Computed values

When TiZrTa2Si2 (No. 107) is calculated with MACE-MPA-0 (machine-learned potential), the lowest optical phonon at the zone centre (negative if imaginary) is 119.3 cm⁻¹.